{"formula": "SiGe(001) covered by LaSe", "xc": "r2SCAN", "interface energy [J/m2]": 0.63}
{"formula": "Gd3Si5 on InAlAs2(001)", "xc": "r2SCAN", "interface energy [J/m2]": 0.07}
{"formula": "LuSi on Si(111), with segregated Y", "xc": "r2SCAN", "interface energy [J/m2]": 0.31}
{"formula": "InAlP2(110) covered by Be", "xc": "r2SCAN", "interface energy [J/m2]": 1.57}